First-principles data

formula  symmetry  case  theory  result
MgSc2Al9  P4/mmm  neutral Mg-on-Sc antisite, 48-atom cell, from the pure elements  DFT-PBEsol  formation energy 2.01 eV
HfWS2Te2  Cm  -  r2SCAN+D3(BJ)  density of states within about 0.4 eV of the Fermi level 0.365 states/eV per atom